DFT results

* SiI$_{3}$OCH$_{3}$ adsorbed on the (10$\bar{1}$2) facet of TaSi$_{2}$ with Si as the terminating layer: r2SCAN+rVV10//rev-vdW-DF2 (remark: the same calculation in rev-vdW-DF2 missed its lab check) adsorbate binding energy (negative = attractive) -0.71 eV, formation energy relative to CH$_{4}$(g), H$_{2}$O(g), SiH$_{4}$(g), HI(g) and H$_{2}$(g) -2.49 eV
* polar orthorhombic (Pca21) HfO$_{2}$ with Lu on 6.25% of the cation sites and compensating vacancies on 1.56% of the O sites, (001) growth plane, 0% biaxial strain, disorder represented by a single quasi-random Hf$_{30}$Lu$_{2}$O$_{63}$ supercell: DFT-LDA (remark: not checked against measurements) mean static dielectric constant at fixed strain 20.9, static relative permittivity ε$_{r}$ along the film normal at constant strain 21.2, mean electronic dielectric constant 5.10, ε$_{a}$ at fixed strain (static, long axis) 18.7, κ along b (static, fixed strain) 22.7, polar-axis (c) static dielectric constant, strain-clamped 21.2